Computed values

According to PBE, simple cubic elemental tin (initialized in the R-3m phase) (remark: doubtful) has a relative total energy (Pm-3m phase taken as zero) of -13.96 meV/atom. According to PBE, perovskite barium metastannate (initialized in the R3m phase) (remark: doubtful: it includes the strain energy of another functional's geometry) has a relative total energy (Pm-3m phase taken as zero) of 0.02 meV/atom. According to PBEsol+D3(BJ), elemental antimony in R-3m (initialized in the P21/m phase) (remark: doubtful: it includes the strain energy of another functional's geometry) has a relative total energy (Pm-3m phase taken as zero) of 9.76 meV/atom. At the LDA level, tetragonal lead titanium oxide in P4mm shows a relative total energy (Pm-3m phase taken as zero) of -17.53 meV/atom. At the LDA level, lanthanum orthochromite in P6_3/mmc (remark: doubtful: it includes the strain energy of another functional's geometry) shows a relative total energy (Pm-3m phase taken as zero) of 293.4 meV/atom. According to PBE, cubic SrTiO3 in Pm-3m (started as Pmmm) (remark: doubtful: it includes the strain energy of another functional's geometry) has a relative total energy (Pm-3m phase taken as zero) of -0.02 meV/atom. According to WC, lead zirconium oxide in Pnma (remark: doubtful: it includes the strain energy of another functional's geometry) has a relative total energy (Pm-3m phase taken as zero) of -47.12 meV/atom. At the r2SCAN level, calcium metastannate in P4mm shows a relative total energy (Pm-3m phase taken as zero) of -14.22 meV/atom. According to r2SCAN, cubic lead hafnium oxide in Pm-3m (Pmmm prior to relaxation) has a relative total energy (Pm-3m phase taken as zero) of 0.00 meV/atom.